Computed values

Within rev-vdW-DF2, monoclinic SSe3Sn4 in Pm (+2% [001] uniaxial strain) is found to have a maximum first-shell bond length around tin of 2.828 Å and an average transverse strain of -0.329 %.

Within r²SCAN, orthorhombic Ge4Pb2SiSn in Amm2 is found to have a maximum first-shell bond length around tin of 2.664 Å.

orthorhombic GeSSeSn in Pmc21 was studied in rev-vdW-DF2, where its maximum first-shell bond length around tin equals 2.854 Å.

monoclinic O4SiSn in P21 (-0.5% (010) biaxial strain) was studied in GGA-PBEsol, where its maximum first-shell bond length around tin equals 2.185 Å and its (010) out-of-plane strain equals 0.134 %.